TiZr2HfN4 (Pmmm) was studied in hybrid DFT (HSE06) (remark: doubtful: it includes the strain energy of another functional's geometry), where its ΔHf equals -1.78 eV/atom.

Al3Ga2Sc (P-4m2) was studied in r2SCAN+SOC, where its ΔHf equals -0.24 eV/atom.

Zn2PbO4 (Cmmm) was studied in optB88-vdW, where its ΔHf equals -1.33 eV/atom.

TiZrMg2 (P4mm) was studied in hybrid DFT (HSE06), where its ΔHf equals 0.02 eV/atom.

Within DFT (r2SCAN), InHgCsI6 (P312) is found to have a ΔHf of -0.92 eV/atom.

Within PET-OMat-S (machine-learned potential), Cd5S4Se (Imm2) is found to have a ΔHf of -0.64 eV/atom.

ScTi2Si2 (P4/mbm) was studied in optB88-vdW, where its ΔHf equals -0.64 eV/atom.

Within DFT (PBEsol), In5P2As2Sb (Cm) is found to have a ΔHf of -0.16 eV/atom.